Within GGA-PBEsol, Al3P2As in P-4m2 (at 2 GPa) (remark: without LO-TO splitting) is found to have a highest Γ-point phonon frequency of 472 cm^-1.